DFT results

Measurements on Cd (hexagonal close packed, P63/mmc) find a work function of 4.22 eV.
Q: What does RPBE+D3 give for the (101̄0) facet of hcp cadmium [P6₃/mmc] (12.7 Å thick film)?
A: The WF is 3.80 eV.

Q: What does GGA-PBEsol give for the (1 0 0) facet of Al₄NiZn [I422] (9.1 Å thick film)?
A: The WF is 4.20 eV.